Compound; Case; Method; Remark; Result
gas-phase dissociative electron attachment e⁻ + Ru(PhEt) → Ru⁻ + PhEt; PhEt: ethylbenzene; ωB97M-V//ωB97X-D3(BJ); "not checked against measurements; an atom's spin-orbit lowering may be too small"; 0 K thermochemical threshold energy 1.00 eV
decomposition PH3* → PH2* + H* over Si-terminated IrSi(011), indexed with b < a < c; -; harmonic transition-state theory on r2SCAN+rVV10//rev-vdW-DF2; "the same calculation in rev-vdW-DF2 missed its lab check on barriers; the saddle has no imaginary mode on a rigid slab"; "base-10 logarithm of the forward reaction rate constant in s⁻¹ at 200 °C 10.2; base-10 logarithm of the forward reaction rate constant in s⁻¹ at 300 °C 10.6; base-10 logarithm of the forward reaction rate constant in s⁻¹ at 400 °C 10.8; log10 of the reverse rate coefficient in s⁻¹ per surface site at 300 °C, for unit coverages of the reacting species 3.9; log10 of the reactive sticking coefficient at 300 °C 0.0"
bare W(110); "reaction [C6H4N3]H* + HfCp(NMe2)3 → [C6H4N3]Hf(C5H5)(NMe2)2* + HNMe2 (HfCp(NMe2)3 = (cyclopentadienyl)tris(dimethylamido)hafnium) at a full inhibitor layer of benzotriazole (bound by benzotriazole → C6H5N3*; 2.0 per nm²), 1.48 nm² cell, gas at 10 Pa"; transition-state theory on r2SCAN+rVV10; "not checked against measurements; a spectator ligand has slipped on or left its metal; from a constrained structure, not a true saddle; with estimated vibrations"; "lg(r_net / s⁻¹) per site, competing pathways excluded, T = 150 °C -4.9; lg(r_net / s⁻¹) per site, competing pathways excluded, T = 250 °C -5.3; lg(r_net / s⁻¹) per site, competing pathways excluded, T = 350 °C -5.6"
gaseous SeH(tBu); name: (tert-butyl)hydridoselenium; binary-encounter-Bethe (BEB) theory on Hartree-Fock orbitals with an ωB97M-V threshold; not checked against measurements; "electron-impact total ionization cross section (TICS) at 70 eV 15.2 Å²; electron-impact total ionization cross section (TICS) at 100 eV 14.5 Å²; electron-impact total ionization cross section (TICS) at 200 eV 11.2 Å²; electron-impact total ionization cross section (TICS) at 500 eV 6.45 Å²; electron-impact total ionization cross section (TICS) at 1000 eV 3.87 Å²"
amorphous SiC:H dielectric whose H atomic fraction is 42% (represented by Si40C44H60); reaction Si-H + H2 → Si-H + H2 of one molecule with one Si-H bond, for one typical Si–H bond of length 1.5 Å, with Si bound to 1 H and 3 C and the departing H bound to 1 Si; transition-state theory on r2SCAN+rVV10; "not checked against measurements; the glass is a bond-switching model; other bonds change too; no tunnelling or back reaction"; "pre-exponential factor including the ZPE term at 25 °C (log10 of the value in s⁻¹) 12.8; log10(k/s⁻¹) at 400 °C, with the molecule already next to the bond -3.5; log10(r/s⁻¹) for the per-bond rate r at 400 °C and an equilibrium gas pressure of 1 bar -12.8; pre-exponential factor including the ZPE term at 400 °C (log10 of the value in s⁻¹) 12.2; log10(k/s⁻¹) at 900 °C, with the molecule already next to the bond 2.9; log10(r/s⁻¹) for the per-bond rate r at 900 °C and an equilibrium gas pressure of 1 bar -4.5"
the aqueous equilibrium [Fe(H2O)6]³⁺ + NH2OH ⇌ [Fe(NH2OH)(H2O)5]³⁺ + H2O; ligand, in any protonation state: hydroxylamine; PBE0-D3(BJ)/SMD//B3LYP-D4 with no outer waters; "the same calculation in ωB97M-V/SMD missed its lab check; the method's mean absolute error on like measurements is 8.8 log units"; lg K for complex formation at 25 °C 9.0
second transition state in the aqueous oxidation of the Si-Si bond of Si(SiH3)(PH2)(OH)-SiH3 (a cluster model of silicon with phosphorus) by H2O2; "3 further explicit waters, etchant at 1 mol/L, multistep oxidation; at this point: Si-O forms, Si-Si breaks, O-O breaks and 2 H transfers"; ωB97M-V/SMD//B3LYP-D4; -; "Wiberg bond index of the Si–Si bond to the leaving group 0.74; IAO net charge q(Si) of the central atom 0.80 e; q_IAO(leaving Si) 0.29 e"
gaseous Nb(vinyl)F4; name: tetrafluoro(vinyl)niobium; ωB97M-V//ωB97X-D3(BJ); not checked against measurements; "VIE 11.04 eV; first adiabatic ionization energy 9.74 eV; vertical electron affinity 1.17 eV; adiabatic electron affinity 1.84 eV; first VDE of the corresponding monoanion 2.37 eV"